Within r2SCAN+rVV10, one In atom on free-standing monolayer h-BN with a single B vacancy, at 4% biaxial tension (where it lands) is found to have a Bader charge of In of 1.58 e, an In magnetic moment (Hirshfeld) of 0.00 μB, a net spin magnetization of 0.0 μB and a minimum In–N distance of 1.97 Å.
A surface In atom (bonded to 5 O, and to O of the adsorbate; 1.4 Å below the adsorbate-free surface's top heavy atom; one of 2 alike) beside the adsorbed product of the step OH* + HCOOH → O2CH* + H2O on hydroxylated bixbyite In2O3(111), with 3.4 bridging OH per nm² (coverage 0.56 per nm²) was studied in r2SCAN on r2SCAN+rVV10 geometries (remark: the product may have lower forms), where its Bader charge on In in the ground state equals 1.97 e, its net Bader charge of the core-ionized indium atom, core-hole charge included equals 2.41 e and its max–min spread in initial-state In 3d5/2 chemical shifts among like atoms equals 0.22 eV.
Within r2SCAN, In on W's site in amorphous W2C (mean over sites) (remark: a learned potential made the glass) is found to have a Bader charge of In of 0.50 e, a Bader atomic volume of In of 15.4 Å3, a local moment on the In atom of 0 μB and a nearest-neighbour distance from In of 2.38 Å.
Within r2SCAN, In on P's site in zinc-blende InP [F-43m] (charge +4, atom: In with 3 P at 2.87 to 2.88 Å and 6 In at 3.07 to 3.57 Å, part of the defect) is found to have a ground-state Bader charge of In of 0.37 e and an In Bader charge variation ΔQ with respect to the perfect lattice of -0.45 e.